Simulation summary

| formula | symmetry | system | method | remark | result |
|---|---|---|---|---|---|
| originally bare m-ZrO₂(1̄11) slab with 3.0 S atoms/nm² substituted on O sites | - | lateral cell area of 1.33 nm² | rev-vdW-DF2//r²SCAN+rVV10 | - | vacuum level offset between the modified and unmodified surfaces (modified minus unmodified), referenced to the bulk-like region of the slab 0.84 eV |
| single Cu adatom at an A-type step on Cu(111) with Ru in every other edge site | - | - | PBEsol | the same calculation in r2SCAN+rVV10 missed its lab check on barriers; the added element's arrangement is assumed | upper-terrace diffusion barrier (hopping) 0.094 eV; barrier to adatom hopping along the ascending step edge, on the lower terrace side 0.450 eV; step-edge crossing barrier for a downward hop, referenced to the adatom at the upper edge 0.400 eV; Ehrlich-Schwoebel (ES) barrier, hopping mechanism, as descent saddle minus terrace saddle 0.137 eV; energy barrier for an adatom at the upper step edge to descend by exchange with a step-edge atom 0.145 eV; ESB for descent by exchange (descent transition state relative to terrace transition state) -0.118 eV |
| clean Ge(001)-2×1 | - | reaction BH3(g) → BH2* + H* (dissociative adsorption; BH2 goes to the Ge atom and H to the Ga atom) at the two atoms of one dimer (bare Ge and bare Ga), 2.56 nm² cell | RPBE//r²SCAN+rVV10 | not checked against measurements | precursor-state adsorption energy before reaction (negative = bound) -1.00 eV; reaction energy relative to the separated reactants -0.45 eV; reaction energy ΔE, separated reactants → product, at the most favorable site found -0.84 eV |
| wurtzite zinc oxide | P6₃mc | interstitial H complexed with a Zn monovacancy, charge 0, spin 1/2, about C1 symmetry, nucleus: O with 4 Zn at 1.95 to 1.99 Å, 3.02 Å from the atom with the most spin | HSE06 | - | net p-electron spin within the atom's projector augmented-wave sphere 0.032 electrons |